First-principles data

Task: estimate the DD-PBE0 on HSE06 geometries result for Ca on Al's site next to Si on Al's site in wurtzite AlN [P63mc] (charge +1, spin 1/2, about C1 symmetry, nucleus: Al with 4 N at 1.86 to 1.90 Å, 1.9 Å from the atom with the most spin, the lower in isotropic coupling's size of 2 such) (remark: the isotropic part lacks core polarization).
Answer: isotropic ²⁷Al hyperfine coupling a -27.1 MHz and axial ²⁷Al hyperfine coupling b (A∥ = a + 2b) 0.81 MHz